Simulation summary

HBr (Cmc2_1)
functional: HSE06
ΔHf: -0.30 eV/atom

AuCsTe (P-6m2)
functional: r2SCAN+rVV10
ΔHf: -0.77 eV/atom

Cd6Au7Ta3 (P4/mmm)
functional: LDA
ΔHf: -0.17 eV/atom

alumotantite (TaAlO4)
functional: HSE06
ΔHf: -3.04 eV/atom

Cd2PtLi (Fm-3m)
functional: r2SCAN
ΔHf: -0.47 eV/atom

LiHCl2 (Pmn21)
functional: r2SCAN
ΔHf: -1.31 eV/atom

Al4Zn6Au5Li5 (I4)
functional: r2SCAN
ΔHf: -0.42 eV/atom

NbCsO2F2 (Amm2)
functional: r2SCAN+rVV10
ΔHf: -3.15 eV/atom

InNaRb2F6 (Fm-3m)
functional: r2SCAN
ΔHf: -3.02 eV/atom

ZrCl3 (P6_3/mcm)
functional: rVV10
ΔHf: -1.95 eV/atom
lab value: ZrCl3 (phase not stated): formation enthalpy = -179 kcal/mol, or -1.94 eV/atom (single crystal, 298.15 K)

PdTaTi2 (P4/mmm)
functional: r2SCAN
ΔHf: -0.32 eV/atom

SrCu2In (R-3m)
functional: r2SCAN
ΔHf: -0.21 eV/atom

ScCN2F (Pmmm)
functional: HSE06
ΔHf: -1.67 eV/atom

PbSb2Te4 (R-3m)
functional: optB86b-vdW
ΔHf: -0.20 eV/atom

Mg2NCl (R-3m)
functional: r2SCAN+rVV10
ΔHf: -1.45 eV/atom

AlCsH4 (I4_1/amd)
functional: r2SCAN
ΔHf: -0.30 eV/atom
lab value: AlCsH4 (phase not stated): formation enthalpy = -165 kJ/mol (298 K)